r²SCAN gives a Zn atom (bonded to 4 O; 2.42 Å from the defect) (the higher in shift of 2 such) at interstitial H (charge +1; as a hydroxyl; nearest metals In at 2.3 Å, Zn at 2.4 Å, Zn at 2.4 Å, Ga at 2.7 Å and In at 2.8 Å) in a-InGaZnO4 (cooling rate 3 K/ps) (remark: not checked against measurements; a learned potential made the glass; includes a lasting rearrangement of the glass; without the cell's charged background, about 0.2 eV higher per unit of positive charge; with the core hole its sign may differ) an initial-state chemical shift of the Zn 1s binding energy from its mean in the defect-free film of 0.29 eV and a ΔEB(Zn 1s, initial state) with respect to the same site in the defect-free cell of 0.18 eV.